Computed values

According to RPBE, N at the coincidence interface of Mo(110) with N-terminated WC-type TaN(0001) (one impurity atom per 1.05 nm², near-coincidence match of 15:14 surface cells, in-plane rotation 0.4°, misfit accommodated by straining TaN 1.4% and -0.7%) (remark: the same calculation in r2SCAN missed its lab check; an idealized interface, with no sites tried inside the TaN; the fracture surfaces are metastable) has a Rice-Wang change in work of separation per solute atom, solute on the Mo fracture surface (negative if embrittling) of -0.68 eV. At the r2SCAN level, B_i at the t-WSi$_2$(110)/3C-SiC(111) CSL interface (Si-terminated SiC) (one impurity atom per 0.71 nm², near-coincidence match of 4:9 surface cells, in-plane rotation 0.2°, misfit accommodated by straining SiC -1.7% and -2.5%) (remark: this method missed its lab check; an idealized interface, with no sites tried inside the SiC) shows a ΔW$_{sep}$ per solute atom (Rice-Wang), solute on the WSi$_2$ fracture surface, negative for embrittlement of -0.17 eV and a change in interfacial work of separation ΔW$_{sep}$ per area, solute on the WSi$_2$ side after fracture of -0.04 J/m^2.